- ordered GaP$_{0.25}$Sb$_{0.75}$ (Amm2), P$_\text{i}^{0}$, cell size N$_{atoms}$ = 32: LAK (remark: doubtful) total magnetization of the cell 0.481 μB, largest atomic spin magnetic moment 0.100 μB
- MoO$_{3}$-II, P$_\text{O}$ (site 2 of 3), 1/24 substitution: r2SCAN (remark: doubtful: the moment doesn't fit the electron count, so bands are partly filled on this k-mesh) total magnetization of the cell 0.778 μB, largest atomic spin magnetic moment 0.074 μB